DFT results

[DFT-r2SCAN] Li6UTi2N6 (space group P-31m): maximum spin moment within an atomic sphere = 0.86 μ_B
[DFT-r2SCAN] tetragonal Ca2TiRh4As3 (space group P-4m2, #115): average Bader volume of Ca = 13.1 Å^3, average Bader volume of Ti = 11.2 Å^3, average Bader volume of Rh = 20.3 Å^3, average Bader volume of As = 19.4 Å^3
[r2SCAN+rVV10] triclinic Tl2HgTcCl8 (space group P-1, #2): electron effective mass = 18.00 mₑ
[DFT-HSE06] orthorhombic SrScCmO4 (space group Cmc21, #36): theoretical direct band gap = 4.96 eV, theoretical band gap with SOC = 4.61 eV
[DFT-HSE06] Zn2ScO2(PO4) (space group C2/c): theoretical bandgap = 4.94 eV
[DFT-r2SCAN] cubic Ca4Ir7As6 (space group Im-3m, #229): intensity reflection coefficient at 450 nm = 51 %, intensity reflection coefficient at 550 nm = 47 %, intensity reflection coefficient at 633 nm = 50 %, intensity reflection coefficient at 650 nm = 51 %
[DFT-r2SCAN] cubic MnCoIrSn (space group F-43m, #216): interband ε_2 at 0.5 eV = 23, interband ε_2 at 0.75 eV = 10, interband ε_2 at 1 eV = 5.5, interband ε_2 at 1.25 eV = 8.2, interband ε_2 at 1.5 eV = 9.4, interband ε_2 at 2 eV = 12
[r2SCAN+rVV10] triclinic C26H24Cl2CoN8O10S2 (space group P-1, #2): nitrogen 2p occupation number per atom = 3.4, occupied N 2p band center relative to the valence band maximum = -4.77 eV, hydrogen 1s occupation number per atom = 0.6, occupied H 1s band center relative to the valence band maximum = -6.07 eV, sulfur 3p occupation number per atom = 3.7, occupied S 3p band center relative to the valence band maximum = -4.53 eV
[r2SCAN+rVV10] Y3InO (space group Ama2): Drude plasma frequency = 1.48 eV, root-mean-square Fermi velocity = 2.47 ×10⁵ m/s, product of resistivity and mean free path = 60.2 ×10⁻¹⁶ Ω m², plasma frequency along the direction where it is lowest = 1.02 eV, ω_p,max = 1.79 eV, resistivity scaling figure of merit ρλ for the best axis = 43.1 ×10⁻¹⁶ Ω m²
[DFT-r2SCAN] hexagonal Y3Cu2In3 (space group P-62m, #189): Bader partial charge averaged over Y sites = 1.58 e, Bader partial charge averaged over Cu sites = -1.20 e, Bader partial charge averaged over In sites = -0.78 e
[DFT-r2SCAN] Rb2SbO(OH)5 (space group P-1): m_e* (DOS) = 0.48 mₑ, 300 K effective density of conduction-band states N_C = 8.3e+18 cm^-3, energy separation between the two lowest conduction bands = 1.55 eV, hole effective mass = 16 mₑ, density of states effective mass of holes = 14 mₑ, hole effective density of states (Nv) at room temperature = 1.4e+21 cm^-3
[r2SCAN+rVV10] tetragonal LiBe2AlTe4 (space group I-42m, #121): valence-band hole effective mass within the ab plane = 0.52 mₑ, hole effective mass along the c axis = 0.66 mₑ